Simulation summary

ωB97M-V//r²SCAN+rVV10 run on hydroxylated monoclinic HfO2(-111) surface with 2.3 terminal and 2.3 bridging OH groups per nm², tricarbonyl(trimethylenemethane)ruthenium adsorbed, in-plane cell area 1.31 nm² (remark: not checked against measurements) finished: molecular adsorption energy (negative if bound) = -0.95 eV